Calculated properties

Compound & Space group & Theory & Theoretical band gap [eV] \\
\hline
BeIn$_2$Se$_4$ (beryllium indium selenide) & I-42m, tetragonal & HSE06 hybrid DFT & 1.96 \\
NbGaSi (niobium gallium silicide) & Fdd2, orthorhombic & r2SCAN meta-GGA & 0.00 \\